A Si atom (bonded to 3 O at 1.62 to 1.68 Å and 1 Si at 2.46 Å; 1.4 Å from the defect's centre; 3.5 Å into the amorphous SiO2 from the electrode's outer plane) at an O vacancy (3.9 Å into the amorphous SiO2 from the electrode's outer plane) in a stack of TiN(001)/a-SiO2/TiN(001) (+1.7 O/nm²) was studied in r2SCAN ΔSCF (remark: atoms' shifts narrowly missed their lab check; one small model of the interface; the oxide's binding energies are probably too high), where its Si 2p XPS peak position in binding energy (EF = 0, calibrated to one measured peak) equals 102.50 eV.